First-principles data

r2SCAN meta-GGA gives a neutral O vacancy in NaSmGeO4 (space group Pnma) (O-rich) a formation energy E_f of 3.98 eV. r2SCAN meta-GGA predicts that a neutral O vacancy in Ca2AlVO5 (space group Ima2) has a vacancy-induced change in total magnetic moment of 0.00 μ_B.